## ScAgS$_2$ [P$\bar{3}$m1]
BEEF-vdW results
second-order elastic constant C$_{13}$: 39.60 GPa
second-order elastic constant C$_{33}$: 105.4 GPa
second-order elastic constant C$_{44}$: 2.46 GPa
ν (Hill average): 0.406
longitudinal wave velocity of the polycrystalline aggregate: 4.260 km/s
transverse acoustic velocity v$_T$ in polycrystalline form: 1.695 km/s

## HfTiMo2 [P4/mmm]
HSE06 results
lowest zone-centre optic mode frequency (negative when imaginary): 103.9 cm-1

## ordered Al$_{0.25}$Ga$_{0.75}$P [P3m1], +1.8% shear strain between [0001] and [1-100]
GLLB-SC results
calculated smallest direct gap: 2.437 eV

## InGaAl2As2Sb2 [P2]
r²SCAN results
average volume per atom: 27 Å^3/atom

## Ag$_2$HgSnS$_3$Se [Cm], -1% uniaxial strain along [010]
BEEF-vdW results
lowest zone-centre optic mode frequency (negative when imaginary): 20.43 cm-1

## MgCd$_2$HgTe$_4$ [Pm]
GLLB-SC results
calculated smallest direct gap: 1.126 eV

## KTlIn$_2$Cl$_4$ [P2/m]
vdW-DF2 results
average volume per atom: 35 Å^3/atom

## CsGeSb [P3m1]
GGA-PBEsol results
bulk modulus B: 28 GPa